Computed values

According to DFT (r2SCAN), Ti₂TaSi₂(221) surface (P4/mbm) has a work function of 4.25 eV.
According to DFT (r2SCAN), MnP-type FeP(101) surface (Pnma) has a work function of 5.08 eV.
At the DFT (r2SCAN) level, Nb₄FeP(301) surface (I422) shows a work function of 3.75 eV.
According to DFT (r2SCAN), Hf₆Zn₇(011̄5) surface (R3̄m) has a work function of 3.64 eV.
According to DFT-PBEsol, the (102) surface of Mg2Ni2H5 (P4/mmm) (no spin) has a work function of 4.04 eV.
At the DFT (r2SCAN) level, the (0001) surface of Pr5Fe2B6 (R-3m) shows a work function of 2.95 eV.
According to DFT (r2SCAN), FeSb₂(110) surface (Pnnm) has a work function of 4.60 eV.
According to DFT (r2SCAN), YCoNi(211) surface (Imma) has a work function of 3.38 eV.
According to DFT (r2SCAN), YFe₂Si₂(105) surface (I4/mmm) has a work function of 3.70 eV.
At the DFT (r2SCAN) level, the (010) surface of LaNiIn4 (Cmcm) (no spin) shows a work function of 4.04 eV.
At the DFT (r2SCAN) level, Ca₃Rh₄Ge₁₃(211) surface (Pm3̄n) shows a work function of 3.98 eV.
According to r2SCAN+rVV10, LiAuSe₂(101̄) surface (C2/m) has a work function of 5.67 eV.